Calculated properties

| crystal | symmetry | case | theory | remark | result | experiment |
|---|---|---|---|---|---|---|
| Gd2CuO4 | No. 139 | - | r²SCAN+D3(BJ) | doubtful | density of states within about 0.2 eV of the Fermi level 0.099 states/eV per atom; spin polarisation near the Fermi level -6.60 % | - |
| L12 Ni3Mn | - | - | PBEsol | - | density of states within about 0.2 eV of the Fermi level 1.122 states/eV per atom; spin polarisation near the Fermi level 10.19 %; largest spin moment on one atom 3.060 μB | ordered moment = 3.18 μB (for Mn, ordered alloy, average Mn moment) |
| beta′-TaRu | - | - | PBE | - | density of states within about 0.2 eV of the Fermi level 1.013 states/eV per atom; mean Fermi velocity 4.788 10⁵ m/s | - |
| ScZr2C3 | No. 139 | biaxially strained by +3% in the (110) plane | BLYP | - | density of states within about 0.2 eV of the Fermi level 0.373 states/eV per atom; energy relative to the unstrained cell 26.87 meV/atom; mean in-plane stress, positive in tension 9.965 GPa | - |
| WReO6 | P4/mmm | - | PW91 | - | density of states within about 0.2 eV of the Fermi level 0.172 states/eV per atom | - |
| NbSTe | No. 186 | - | PBEsol | - | density of states within about 0.2 eV of the Fermi level 1.104 states/eV per atom | - |
| IrFe3 | No. 65 | P = 4 GPa | r2SCAN | - | density of states within about 0.2 eV of the Fermi level 0.536 states/eV per atom; mean Fermi velocity 4.560 10⁵ m/s; spin polarisation near the Fermi level -40.38 %; largest spin moment on one atom 2.958 μB | - |
| HfTi2N3 | No. 139 | +2.4% (100) biaxial strain, out-of-plane dimension fixed | PBEsol | - | density of states within about 0.2 eV of the Fermi level 0.382 states/eV per atom; energy relative to the unstrained cell 22.47 meV/atom; mean in-plane stress, positive in tension 14.32 GPa | - |